## ordered BaI₀.₂₅Cl₁.₇₅ (Pm), neutral interstitial hydrogen, 24-site supercell
DFT-LDA results
largest atomic shift in the host crystal: 0.129 Å